DFT results

La₂In₃N₅ (Cmc2₁, No. 36) by DFT-r2SCAN → magnetization M 0.0 Bohr magnetons per atom
CsSrSb (P4/nmm, No. 129) by r2SCAN+rVV10 → incompressibility 17 GPa